Simulation summary

HSE06 run on Au₂Nb₃ (space group No. 139), Sb_Au defect, site fraction 1/10 finished: substitution energy = 0.29 eV
GAM run on ZnCd₅SeTe₅ (space group No. 8), P_Te defect (site 1 of 5), site fraction 1/15 (remark: doubtful: it includes the strain energy of another functional's geometry) finished: substitution energy = 1.60 eV